crystal; space group; system; measured; theory; remark; result
LiSr2RuO6; I4/m; -; -; LDA; -; net magnetic moment μ 0.00 μ_B/atom
GaPb2BaO4F; I4/mcm; -; -; SCAN; -; calculated band gap 2.36 eV
Ni4Mo; I4/m; -; -; mBEEF; -; electronic DOS in a window of about ±0.2 eV centered on the Fermi energy 0.979 states/eV per atom
SnMnNa2Se4; I-4; -; -; B1WC; -; calculated band gap 2.05 eV
MnCo4Fe; P6/mmm; -; -; HISS; -; net magnetic moment μ 2.45 μ_B/atom
NaHSe; P2_1/m; -; -; PBEsol; -; Debye temperature (elastic) 193.7 K
NiRuW2; P4/mmm; -; -; PET-OMat-S (machine-learned potential); -; enthalpy of formation 0.01 eV/atom
Cu2W3Ta; Cmmm; +3% strain along [010], no Poisson relaxation; -; PBEsol; -; "electronic DOS in a window of about ±0.2 eV centered on the Fermi energy 0.705 states/eV per atom; ΔE vs. the undeformed cell 14.60 meV per atom; uniaxial stress σ (positive in tension) 10.42 GPa"
bcc Fe; -; ferromagnetic alignment; Fe (Im-3m): ordered moment = 2.18 μB (for Fe, spin moment, 3d plus 4s, neutron diffraction); AM05; -; "electronic DOS in a window of about ±0.4 eV centered on the Fermi energy 0.937 states/eV per atom; spin polarisation of the electronic states near the Fermi level 38.04 %; maximum spin magnetic moment on a single atom 2.129 μB"
SnRh; C2/m; -; -; PBEsol; -; "R at 589 nm 53.63 %; index of refraction at 589 nm 3.264; extinction coefficient k at 589 nm 3.158; index of refraction at 193 nm 1.608; extinction coefficient k at 193 nm 2.571"
InGa4N2As3; Imm2; -; -; PET-OMat-S (machine-learned potential); without LO-TO splitting; highest-frequency Γ mode without LO–TO splitting 464 1/cm
Cd2OTe; I-42d; (100) plane strained biaxially by +1.5%; -; PBEsol; -; average volume per atom 23.6 Å³ per atom
Ni3Rh2; I4/mmm; -; -; PBEsol; doubtful; net magnetic moment μ 0.20 μ_B/atom
NiCaSi2; Cmcm; -; -; HISS; without LO-TO splitting; highest-frequency Γ mode without LO–TO splitting 438 1/cm
Mn2Fe2Pd3; Imm2; -; -; r2SCAN; doubtful: it relaxed to a cell whose proportions differ from the given one's by over 8%; "electronic DOS in a window of about ±0.2 eV centered on the Fermi energy 0.480 states/eV per atom; spin polarisation of the electronic states near the Fermi level -42.75 %; maximum spin magnetic moment on a single atom 3.982 μB"
PbAg2BeS4; I-42m; -; -; vdW-DF3-opt2; -; average volume per atom 21.7 Å³ per atom
AlIrBaO6; P-31m; -; -; r2SCAN; doubtful; net magnetic moment μ 0.03 μ_B/atom
Cu2Ag; I4/mmm; -; -; PBEsol; -; average volume per atom 13.3 Å³ per atom
Mo2SSeTe2; R3m; -; -; rVV10; -; harmonic average of the effective mass of holes over crystal directions 1.127 m0
Mn5SeTe4; I-4m2; spins alternating (100) planes; -; PBEsol; -; average volume per atom 27.5 Å³ per atom
InFe6Sb; P4/mmm; (001) plane strained biaxially by +3.6%; -; HSE12; -; net magnetic moment μ 2.27 μ_B/atom
Ti3MnO8; R-3m; -; -; HSE06; -; calculated band gap 3.10 eV
CaH2Se2; P-3m1; -; -; LDA; doubtful: it includes the strain energy of another functional's geometry; enthalpy of formation -0.79 eV/atom
PdCoNi2Ge2; P-6m2; -; -; PET-OMat-S (machine-learned potential); -; average volume per atom 12.8 Å³ per atom